Computed values

When TiO2 (rutile, P42/mnm) is measured, the mean surface energy is 2.2 J/m² (surface enthalpy). With SevenNet-0 (machine-learned potential), we obtain for a (001)-oriented surface of titanium dioxide-II in Pbcn (4.9 Å thick film) a surface energy γ of 0.7 J/m².
Calculations on neutral V_Cu in cuprous chromite in C2/m (32 atoms/cell) with DFT-PBEsol (remark: doubtful: the moment doesn't fit the electron count, so bands are partly filled on this k-mesh) yield a total spin moment ms of the cell of 0.851 μ_B and a maximum local spin moment of 2.253 μ_B.
With optB88-vdW, we obtain for a (112̄0)-oriented surface of ordered Zr₀.₅Ti₀.₅N in R3̄m (7.8 Å thick film) a work function Φ of 2.6 eV.
Calculations on the (11-20) surface of SbAs in R3m (10.1 Å film) with DFT (LDA) (remark: doubtful: it includes the strain energy of another functional's geometry) yield a surface energy γ of 0.7 J/m².